Simulation summary

DD-PBE0 on HSE06 geometries run on α-aluminium oxide in R-3c, #167, Hf-La pair (Hf_Al–La_Al), charge +2, spin 1/2, about C1 symmetry, nucleus: Hf with 6 O at 1.99 to 2.08 Å, part of the defect, 5.39 Å from the atom with the most spin (remark: the isotropic part lacks core polarization) finished: isotropic component of the ¹⁷⁷Hf hyperfine tensor = -0.22 MHz, dipolar ¹⁷⁷Hf hyperfine coupling constant T (A∥ = a_iso + 2T) = 0.02 MHz
PBEsol ΔSCF on r2SCAN+rVV10 geometries run on adsorbate-free Co(0001), C atom (bonded to 3 H and Ga, and to Co of the surface) of intact adsorbed GaMe3, areal coverage of 1.19 per square nanometer (remark: not checked against measurements; at best metastable, as a reacted form is lower) finished: work-function-corrected C 1s BE shift (adsorbate-free surface Φ added) relative to C coordinated to 3 H and one Ga in trimethylgallium (TMG) vapor = -1.45 eV
harmonic transition-state theory on rev-vdW-DF2 run on H2O + Cl → HCl + OH reaction with all species adsorbed on Si/Ti-terminated Ti5Si3(0001) (remark: this method missed its lab check on barriers; the program warned about an electronic state) finished: log10 of the site-normalized forward rate constant in s⁻¹ at unit coverages, 200 °C = 0.4, log10 of the site-normalized forward rate constant in s⁻¹ at unit coverages, 300 °C = 2.6, log10 of the site-normalized forward rate constant in s⁻¹ at unit coverages, 400 °C = 4.1, log10 of the site-normalized backward rate constant in s⁻¹ at unit coverages, 300 °C = 9.1
PBE0-D3(BJ)/SMD//B3LYP-D4 run on SiH(OH)2-NHSiH3 + N(CH3)4⁺/OH⁻ reaction in water (Si–N cleavage, silicon nitride cluster model), 3 additional explicit water molecules, 1 M preassociated etchant, associative pathway (remark: this method missed its lab check; the change with temperature is unreliable; ωB97M-V's Si-N barriers are far below those from measured etch rates) finished: log10 of the reaction rate per bond in 1/s from the Eyring equation at 80 °C with the preassociated etchant complex at 1 M = 3.8
r2SCAN on r2SCAN+rVV10 geometries run on a free-standing (101) film of 6 cation layers cut from anatase (I41/amd) TiO2, 2×1 cell, bare, doped with 1 La for Ti and 1 F for O per 39 Å² cell, dopants in the outermost cation layer (remark: not checked against measurements) finished: solution energy (taking up hexagonal La2O3 and HF and giving off rutile TiO2 and H2O) = -0.812 eV per La, change in the vacuum level difference across the slab relative to the undoped slab (surface closer to the dopants minus surface farther away) = -2.03 eV
PBEsol run on adsorbate-free Cu(100), band of the Cu-O stretch of O bonded to Cu and Mo (one mode per cell) at the reacting site after the step MoO2Cl2 → MoO2Cl* + Cl*, 1.0 nm² supercell (remark: such values missed their lab check in r2SCAN+rVV10; the product may have lower forms) finished: harmonic vibrational frequency = 319 1/cm
r2SCAN with half a core hole run on amorphous InGaO_x (In/Ga = 1/2), O atom (neighbours Ga at 1.88 Å (which has 4 O), Ga at 1.88 Å (5 O), In at 2.20 Å (5 O); 2.26 Å from the defect) at an O vacancy (charge +2; the missing O was bonded to 2 In and 2 Ga; nearest metals In at 2.0 Å, Ga at 2.3 Å, Ga at 2.4 Å, In at 2.5 Å and In at 3.5 Å), spectral broadening 1 eV, measured ZnO peak used as the energy calibration standard (remark: not checked against measurements; a learned potential made the glass) finished: peak absorption cross section at the oxygen K edge (1st peak out of 3) = 1.23 Mb, X-ray absorption cross-section σ at the 2nd of 3 O K-edge peaks = 0.95 Mb, σ_peak (O K-edge XAS, peak 3 of 3) = 0.61 Mb
harmonic transition-state theory on rev-vdW-DF2 run on AlH(CH3)2* dissociation to Al(CH3)2* and H* on the Al/Ni-terminated NiAl(110) surface at a preadsorbed CH3 coverage of 7.5 nm⁻², 0.94 nm² surface supercell (remark: this method missed its lab check on clean surfaces' barriers; the layer has a lower arrangement that the search missed; counts from the reactant's rearranged layer; the top may be too high, as its layer is in a higher form than the reactant's) finished: log10 of the unblocked reaction probability per gas-surface encounter at 300 °C (no blocking by the layer) = -0.2
r2SCAN+rVV10 run on cubic rocksalt (B1) AlN with beryllium and titanium substituting 16.7% and 16.7% of the cations, respectively, zero stress, one Al32Be8Ti8N48 special quasirandom structure (SQS) (remark: not checked against measurements) finished: lattice parameter a = 4.059 angstrom
r2SCAN+rVV10 run on Rh_Pt + V_Se complex in suspended monolayer 1T-PtSe2 (remark: depends on the cell's size; a lower bound, as the guest's own compounds aren't counted; not checked against measurements) finished: neutral defect formation energy (Pt-rich, Rh from fcc Rh) = 1.62 eV, neutral defect formation energy (Se-rich, Rh from fcc Rh) = 1.09 eV
BEEF-vdW + harmonic transition-state theory on rescaled rev-vdW-DF2 geometries and vibrations run on inward migration of B at the PtSi(011) surface with Si termination, b < a < c, 1.3 B/nm², surface to ≤ 2.37 Å subsurface, most stable sites (remark: not checked against measurements; metastable, as a structure with a displaced host atom lies lower; a lower route may have been missed; a lower minimum on the outer side makes the barrier from there higher; the saddle leads to a state with a displaced host atom) finished: log₁₀(k/s⁻¹) at 200 °C = 0.7, log₁₀(k/s⁻¹) at 300 °C = 2.9, log₁₀(k/s⁻¹) at 400 °C = 4.4
rev-vdW-DF2 with HSE06 band edges run on ordered Mg0.125Zn0.875Se in F-43m, #216, In-on-Zn substitution, ordered alloy, 4-fold Se-coordinated 4b site, mean host bond length 2.47 Å, pure-element chemical potentials (remark: not checked against measurements) finished: ΔHf (EF = E_VBM + Eg/2) = 0.53 eV, favoured charge state with the Fermi energy at the middle of the band gap = 1 e
RPBE//rev-vdW-DF2 run on CoCl2 adsorbed on Al/Co-terminated CoAl(110) precovered with 5.5 C2H5 per nm², 0.91 nm² cell (remark: the same calculation in rev-vdW-DF2 missed its lab check on clean surfaces; the layer rearranges into a higher form than its reference, and a lower one may exist; it may split as it lands; the search may have missed a lower arrangement of the layer) finished: change in adsorption energy relative to the clean surface (positive = weaker binding) = 1.70 eV
ωB97M-V//ωB97X-D3(BJ) run on gas-phase abstraction Pt(acac)2 + Cl → Pt(CH3C(O)CHC(CH2)O)(acac) + HCl, acac: acetylacetonate (remark: this method missed its lab check on activation energies) finished: doublet TS enthalpy relative to isolated reactants (T = 298 K) = -8.9 kJ/mol
PBE0-D3(BJ)/SMD//B3LYP-D4 with no outer waters and a literature proton hydration energy run on aqueous-phase conversion of [Fe(C2H5O7P2)(H2O)4]⁻ to [Fe(C2H4O7P2)(H2O)4]²⁻ with release of H⁺, ligand, in any protonation state: 1-hydroxyethane-1,1-diphosphonate (remark: the same calculation in ωB97M-V/SMD missed its lab check; the method's mean absolute error on like measurements is 4.1 log units) finished: acid dissociation constant (pKa) at 25 °C = 11.6
optB88-vdW//rev-vdW-DF2 run on IrCl3 adsorbed on Ir(111) already carrying 7.8 NH adsorbates per square nanometre, 1.03 nm² surface supercell (remark: the same calculation in rev-vdW-DF2 missed its lab check on clean surfaces; the layer rearranges into a higher form than its reference, and a lower one may exist; an adsorbed state may be short-lived; the layer has a lower arrangement that the search missed) finished: chemisorption or physisorption energy (negative if bound) = -4.18 eV
r2SCAN on r2SCAN+rVV10 geometries run on glassy ZrSiO4, reaction Si-O + NH3 → Si-NH2 + H-O of one molecule with one Si-O bond, typical-bond average, N = 3 (remark: the same calculation in r2SCAN+rVV10 missed its lab check on reaction energies; a learned potential made the glass; the search is unsure in glasses with a metal) finished: energy of reaction from the separated gas molecule and glass, negative when energetically favored = 1.30 eV
ωB97X-D3(BJ) run on product complex (PC) for the ligand exchange SiBr4(g) + In(CH3)3(g) → SiBr3CH3(g) + In(CH3)2Br(g), multiplicity: singlet finished: relative entropy at 298 K and 1 bar (vs. separated reactants) = -164.6 J/(mol K), length of the additional Br-In bond between the two reactants = 2.97 angstrom, order of the additional bromine-indium bond between the two reacting species from Mayer analysis = 0.21, sum of Hirshfeld charges on the atoms of the first reactant = -0.12 e
HSE06 on r2SCAN geometries run on amorphous In-Ga-Zn oxide (In:Ga:Zn = 1:4:1), O atom (bonded to 3 Ga at 1.84 to 2.01 Å), defect-free, quenched sample 3 (remark: such values missed their lab check; a learned potential made the glass; the sign means little, as η is near 1) finished: NQCC C_Q for ¹⁷O = -3.40 MHz
r2SCAN-D4//ωB97X-D3(BJ) run on gas-phase H2O activation by Mo(CH2CHCHCH2)2 through oxidative addition to yield MoH(CH2CHCHCH2)2(OH) (remark: the same calculation in ωB97M-V missed its lab check on transition metals' reaction enthalpies) finished: heat of reaction ΔH at 298 K = -121.3 kJ/mol
HSE06 on r2SCAN geometries run on amorphous In-Zn oxide (In:Zn = 1:5), Zn atom (neighbours O at 1.87, 1.89 and 1.89 Å; nearest metal Zn at 2.86 Å; 2.53 Å from the defect) at an O vacancy (charge +2; the missing O was bonded to 1 In and 3 Zn; nearest metals Zn at 2.4 Å, Zn at 2.5 Å, Zn at 2.7 Å, Zn at 3.1 Å and In at 3.1 Å) (remark: such values missed their lab check; a learned potential made the glass; includes a lasting rearrangement of the glass) finished: zinc-67 quadrupolar coupling C_Q = 57.0 MHz, ηQ = 0.13
PBEsol run on α-cristobalite SiO2(101) with 4.9 single silanols per nm², band of the O-H stretch of OH bonded to Zn (one mode per cell) at the reacting site before the step Zn-O-H* + Hf(NMe2)4 → Zn-O-Hf(NMe2)3* + HNMe2 (earlier: ZnMe2 binds at O-H and loses Me as CH4, then H2O replaces the grafted group's Me with OH, releasing CH4), 1.6 nm² cell finished: mean length of the bonds involved in the stretch = 0.971 angstrom
HSE06 run on O_i point defect near the interface of a-HfO2 on a-SiO2, 3.4 Å from interface 2 in a-HfO2, bonded to 2 O for q = +2 and to 4 Hf for q = -2 (remark: one site in one model; the glass itself may hold the carrier; not converged with the cell's size; its depth differs with its charge; this method missed its lab check) finished: Fermi level above the amorphous HfO2 VBM at which charge states +2 and 0 have equal formation energy = 0.71 eV, (+2/0) charge transition level below the CBM of amorphous HfO2 = 4.85 eV, Fermi level above the amorphous SiO2 VBM at which charge states +2 and 0 have equal formation energy = 1.23 eV, (+2/0) charge transition level below the CBM of amorphous SiO2 = 6.24 eV
LDA on PBEsol geometries run on Co2Si (dicobalt silicide) in Pnma, #62, randomly distributed Si_Co substitutional defects, 5% of Co sites or 3.1 defects per 100 total sites, initial magnetic moments parallel (remark: any ferromagnetism of this host is weak, and may not be real) finished: g(EF), electronic density of states per atom at the Fermi level = 0.95 states/(eV atom)